Task: estimate the r2SCAN+rVV10 result for Na3AgPd2Te4 in Pmn21.
Answer: ρ_calc 5.79 g/cc, decomposition energy (negative if stable) 55 meV atom⁻¹ and atomization energy per atom 3.17 eV atom⁻¹

Q: What does r2SCAN+rVV10 give for Cu2SnO5 in P2?
A: The calculated energy gap is 0.00 eV.

Task: estimate the r²SCAN result for V2GaSn in P4/mmm.
Answer: ρ_calc 7.23 g/cc, decomposition energy (negative if stable) 141 meV atom⁻¹, atomization energy per atom 3.93 eV atom⁻¹ and density of states at the Fermi level 0.50 per eV per atom

Task: estimate the r²SCAN result for LuGa3O6 in Pca21.
Answer: ρ_calc 7.12 g/cc, decomposition energy (negative if stable) 40 meV atom⁻¹ and atomization energy per atom 5.50 eV atom⁻¹

Task: estimate the r2SCAN+U+rVV10 result for olivine magnesium manganese silicate.
Answer: bulk elastic modulus 133 GPa

Task: estimate the G0W0 from r2SCAN, before the exciton result for chalcopyrite lithium indium selenide in I-42d.
Answer: one-shot GW bandgap before subtracting the exciton binding energy 3.12 eV

Q: What does r2SCAN+rVV10 give for Ga2TaTe5 in P21/c?
A: The calculated energy gap is 0.00 eV.

Task: estimate the PBEsol, harmonic result for Na2Zr2Sb2O in I4/mmm.
Answer: PBEsol frequency of the lowest zone-center optical mode (imaginary given as negative) 91 cm^-1, highest Γ-point phonon frequency without LO-TO splitting (PBEsol) 464 cm^-1, lowest phonon frequency at cell-doubling q-points (PBEsol, negative if imaginary) 26 cm^-1 and maximum phonon frequency (PBEsol) 530 cm^-1

Task: estimate the r²SCAN result for Na3Os2Sb5 in Pc.
Answer: ρ_calc 7.52 g/cc, decomposition energy (negative if stable) 91 meV atom⁻¹ and atomization energy per atom 3.42 eV atom⁻¹

Task: estimate the r2SCAN+rVV10 result for Ag2InSbO6 in Cccm.
Answer: formation energy from the elements -1.07 eV atom⁻¹

Task: estimate the r2SCAN+U result for AuHfTiO5 in P1.
Answer: calculated minimum direct band gap 0.74 eV

Task: estimate the r2SCAN+rVV10 result for BaAuGaSe3 in P4cc.
Answer: formation energy from the elements -1.15 eV atom⁻¹

Q: What does r²SCAN give for Ti6Mn6Fe3Ga2Si in P-3m1?
A: The mean atomic volume is 13.9 Å³/atom.

Task: estimate the r2SCAN+rVV10 result for SiSe3 in Cmcm.
Answer: formation energy from the elements -0.26 eV atom⁻¹

Task: estimate the r2SCAN+rVV10 result for Sc2Ge2Te5 in Cm.
Answer: mean atomic volume 28.6 Å³/atom

Task: estimate the r²SCAN result for the (111) surface plane of Co2TiIn in P4/mmm.
Answer: electron work function 4.15 eV